First-principles data

## reaction Mo((CH3)3CN)2* + O* → Mo(CH3C(CH2)(CH3)N)((CH3)3CN)* + OH* on Mo(110)
RPBE//rev-vdW-DF2 results
remark: a ligand is bound by another atom than usual
activation barrier from the separately adsorbed reactants: 1.50 eV

## *CH2NC + *O → *CHNC + *OH on Ru(0001)
r²SCAN+rVV10//rev-vdW-DF2 results
remark: the same calculation in rev-vdW-DF2 missed its lab check
activation barrier from the separately adsorbed reactants: 1.69 eV